First-principles data

Formula; Symmetry; Functional; Remark; E_f [eV per atom]
Cs2In2(Te4O10)(TeO3)2; P-1; r²SCAN; -; -1.4
dibismuth trimolybdenum dodecaoxide; No. 14; BLYP; it relaxed far from the starting structure; -1.9